zinc blende gallium monoarsenide, -3% [001] uniaxial strain, lateral dimensions fixed
functional: Tersoff (force field)
lowest optical phonon frequency at Γ (imaginary shown as negative): 358.1 cm⁻¹